Computed values

According to DFT (r2SCAN), Cd2SiGePSbAs2 (P1) has an average volume per atom of 25 Å3/atom.